C [Fd-3m, cubic], interstitial C, M_tot = 0 μ_B at q = 0, M_tot = 1 μ_B at q = -1 | HSE06 (remark: the spin is unsure; may be a broken-symmetry spin state; such values missed their lab check) | reorganization energy in charge state 0, from the optimized geometry of charge state -1 0.10 eV | Huang–Rhys factor in charge state 0, starting from the geometry of charge state -1 1.5 | effective phonon energy at charge 0, 0/-1 configuration coordinate 64 meV | reorganization energy in charge state -1, from the optimized geometry of charge state 0 0.07 eV | Huang–Rhys factor in charge state -1, starting from the geometry of charge state 0 0.95 | effective phonon energy at charge -1, 0/-1 configuration coordinate 76 meV
beta-Ga2O3 [C2/m], Mg on Ga's site next to a vacancy of Ga, on the Ga site with 4 O neighbours at a mean 1.84 Å and the Ga site with 6 O neighbours at a mean 2.00 Å, net spin 1 μB at charge +1 and 2 μB at charge 0, in a metastable form at charge +1 and 0 | HISS (remark: the same atoms are lower as another defect; may be a broken-symmetry spin state; one charge is never the lowest (negative U); the pair isn't bound at some charges; such values missed their lab check) | reorganization energy in charge state +1, from the optimized geometry of charge state 0 1.37 eV | Huang–Rhys factor in charge state +1, starting from the geometry of charge state 0 33 | effective phonon energy at charge +1, +1/0 configuration coordinate 37 meV | reorganization energy in charge state 0, from the optimized geometry of charge state +1 1.39 eV | Huang–Rhys factor in charge state 0, starting from the geometry of charge state +1 31 | effective phonon energy at charge 0, +1/0 configuration coordinate 40 meV
anatase TiO2, N on the O site, net magnetization 2 μB (q = +3), 1 μB (q = +2), metastable geometry for q = +2 | r2SCAN (remark: one charge is never the lowest (negative U); such values missed their lab check) | reorganization energy in charge state +3, from the optimized geometry of charge state +2 1.16 eV | Huang–Rhys factor in charge state +3, starting from the geometry of charge state +2 28 | effective phonon energy at charge +3, +3/+2 configuration coordinate 35 meV | reorganization energy in charge state +2, from the optimized geometry of charge state +3 1.19 eV | Huang–Rhys factor in charge state +2, starting from the geometry of charge state +3 26 | effective phonon energy at charge +2, +3/+2 configuration coordinate 41 meV
ZnO, complex of N on the O site and a H interstitial defect, net magnetization 1 μB (q = +1), 0 μB (q = 0), metastable geometry for q = +1 | DD-r2SCAN (remark: such values missed their lab check) | reorganization energy in charge state 0, from the optimized geometry of charge state +1 1.37 eV
4H-SiC [P63mc], Ru on Si's site, on the hexagonal site of Si, net spin 0 μB at charge 0 and 1 μB at charge -1 | HSE06 (remark: such values missed their lab check) | reorganization energy in charge state 0, from the optimized geometry of charge state -1 0.29 eV | Huang–Rhys factor in charge state 0, starting from the geometry of charge state -1 3.5 | effective phonon energy at charge 0, 0/-1 configuration coordinate 72 meV | reorganization energy in charge state -1, from the optimized geometry of charge state 0 0.28 eV | Huang–Rhys factor in charge state -1, starting from the geometry of charge state 0 3.5 | effective phonon energy at charge -1, 0/-1 configuration coordinate 71 meV
monoclinic HfO2 [P21/c, monoclinic], Fe interstitial defect, M_tot = 4 μ_B at q = +2, M_tot = 3 μ_B at q = +1 | HSE06 (remark: such values missed their lab check) | reorganization energy in charge state +2, from the optimized geometry of charge state +1 0.95 eV | Huang–Rhys factor in charge state +2, starting from the geometry of charge state +1 22 | effective phonon energy at charge +2, +2/+1 configuration coordinate 36 meV | reorganization energy in charge state +1, from the optimized geometry of charge state +2 0.92 eV | Huang–Rhys factor in charge state +1, starting from the geometry of charge state +2 22 | effective phonon energy at charge +1, +2/+1 configuration coordinate 35 meV
baddeleyite (ZrO2), Ni on the Zr site, M_tot = 2 μ_B at q = -2, M_tot = 1 μ_B at q = -3 | r2SCAN (remark: one charge would lose its carrier to a band; from an extrapolated curve; such values missed their lab check) | reorganization energy in charge state -3, from the optimized geometry of charge state -2 1.31 eV
diamond cubic Si [Fd-3m], Sb on Si's site next to Te on Si's site, net spin 1 μB at charge +2 and 0 μB at charge +1 | DD-r2SCAN (remark: it has rearranged away from the named sites; the pair isn't bound at some charges; such values missed their lab check) | reorganization energy in charge state +2, from the optimized geometry of charge state +1 0.53 eV | reorganization energy in charge state +1, from the optimized geometry of charge state +2 0.26 eV
cubic In2O3, Co on the In site, at the In site with 6 O neighbors (average distance 2.18 Å), spin moment 3 μB in the +1 charge state and 4 μB in the 0 charge state, with the +1 charge state in a metastable structure | HISS (remark: such values missed their lab check) | reorganization energy in charge state +1, from the optimized geometry of charge state 0 0.75 eV | Huang–Rhys factor in charge state +1, starting from the geometry of charge state 0 20 | effective phonon energy at charge +1, +1/0 configuration coordinate 31 meV | reorganization energy in charge state 0, from the optimized geometry of charge state +1 1.19 eV | Huang–Rhys factor in charge state 0, starting from the geometry of charge state +1 35 | effective phonon energy at charge 0, +1/0 configuration coordinate 31 meV
h-BN, H interstitial defect, M_tot = 1 μ_B at q = 0, M_tot = 0 μ_B at q = -1 | r2SCAN (remark: one charge is never the lowest (negative U); such values missed their lab check) | reorganization energy in charge state 0, from the optimized geometry of charge state -1 0.72 eV | Huang–Rhys factor in charge state 0, starting from the geometry of charge state -1 14 | effective phonon energy at charge 0, 0/-1 configuration coordinate 46 meV | reorganization energy in charge state -1, from the optimized geometry of charge state 0 1.00 eV | Huang–Rhys factor in charge state -1, starting from the geometry of charge state 0 16 | effective phonon energy at charge -1, 0/-1 configuration coordinate 59 meV
corundum (Al2O3), Pt on the Al site, M_tot = 2 μ_B at q = -1, M_tot = 1 μ_B at q = -2 | r2SCAN (remark: one charge is never the lowest (negative U); such values missed their lab check) | reorganization energy in charge state -1, from the optimized geometry of charge state -2 2.43 eV | Huang–Rhys factor in charge state -1, starting from the geometry of charge state -2 110 | effective phonon energy at charge -1, -1/-2 configuration coordinate 20 meV | reorganization energy in charge state -2, from the optimized geometry of charge state -1 1.76 eV | Huang–Rhys factor in charge state -2, starting from the geometry of charge state -1 97 | effective phonon energy at charge -2, -1/-2 configuration coordinate 15 meV
alpha-quartz SiO2 [P3221, trigonal], oxygen divacancy, net magnetization 1 μB (q = +1), 0 μB (q = 0), metastable geometry for q = +1 | HSE06 (remark: one charge is never the lowest (negative U); such values missed their lab check) | reorganization energy in charge state +1, from the optimized geometry of charge state 0 1.49 eV | Huang–Rhys factor in charge state +1, starting from the geometry of charge state 0 32 | effective phonon energy at charge +1, +1/0 configuration coordinate 40 meV | reorganization energy in charge state 0, from the optimized geometry of charge state +1 2.24 eV | Huang–Rhys factor in charge state 0, starting from the geometry of charge state +1 36 | effective phonon energy at charge 0, +1/0 configuration coordinate 58 meV